{"formula": "monoclinic HfO2", "sg": "P21/c, No. 14", "case": "nearest-neighbor S_O–Mg_Hf pair, charge -1, spin 1/2, on the O site with 3 Hf at a mean 2.08 Å, about C1 symmetry, nucleus: Hf with 7 O at 2.05 to 2.27 Å and 1 S at 2.88 Å, 2.88 Å from the atom with the most spin", "xc": "DD-PBE0 on HSE06 geometries", "remark": "this charge is never the stable one", "net spin within the atom's Voronoi cell [electrons]": -0.008}